Tl2TeCl6 (space group Fm-3m), (001) biaxial strain, ε∥ = +1.5%, ε⊥ = 0 by SevenNet-0 (machine-learned potential) → ΔE vs. the undeformed cell 1.034 meV per atom, average in-plane stress (tensile positive) 0.334 GPa
h-boron nitride (space group P63/mmc), ε = +1.6% along [1-100], all other strain components zero by GFN1-xTB (tight binding) → ΔE vs. the undeformed cell 6.010 meV per atom, axial stress under uniaxial loading (tensile positive) 12.93 GPa
cuprite (cuprous oxide), ε = +4.5% along [110], all other strain components zero by GGA-PBEsol → ΔE vs. the undeformed cell 8.123 meV per atom, axial stress under uniaxial loading (tensile positive) 5.823 GPa
umangite (Cu3Se2), (001) biaxial strain, ε∥ = +2%, ε⊥ = 0 by PET-MAD-S 1.6 (machine-learned potential) → ΔE vs. the undeformed cell 6.801 meV per atom, average in-plane stress (tensile positive) 3.018 GPa
In6P4SbAs (space group C2), shear strain of +3.6% between the [100] and [010] directions by GGA-PBE → ΔE vs. the undeformed cell 3.884 meV per atom, tangential stress 1.256 GPa
GeSi11 (space group P-4m2), +3.6% biaxial strain in the (001) plane, other dimensions held by LDA → ΔE vs. the undeformed cell 33.02 meV per atom, average in-plane stress (tensile positive) 6.902 GPa
Cu2GaAlO4 (space group P-3m1), +3% biaxial strain in the (0001) plane, other dimensions held by r²SCAN → ΔE vs. the undeformed cell 20.34 meV per atom, average in-plane stress (tensile positive) 9.796 GPa
skippenite (Bi2Se2Te), uniaxially strained by -0.8% along [11-20] by GFN1-xTB (tight binding) → ΔE vs. the undeformed cell 0.210 meV per atom, axial stress under uniaxial loading (tensile positive) -0.304 GPa
Sn2CSiO8 (space group C2), +3% isotropic strain within the (100) plane by GGA-PBE → ΔE vs. the undeformed cell 2.860 meV per atom, average in-plane stress (tensile positive) 1.300 GPa
CoWP (cobalt tungsten phosphide) (space group Pnma), uniaxially strained by +1% along [010] by PET-OMat-S (machine-learned potential) → ΔE vs. the undeformed cell 0.778 meV per atom, axial stress under uniaxial loading (tensile positive) 2.044 GPa
monoclinic indium germanate, uniaxially strained by -0.8% along [100] by PET-OMat-S (machine-learned potential) → ΔE vs. the undeformed cell 0.332 meV per atom, axial stress under uniaxial loading (tensile positive) -0.979 GPa
ZnSnO3 (zinc metastannate) (space group C2/m), uniaxially strained by -3% along [001] by LDA → ΔE vs. the undeformed cell 3.605 meV per atom, axial stress under uniaxial loading (tensile positive) -2.966 GPa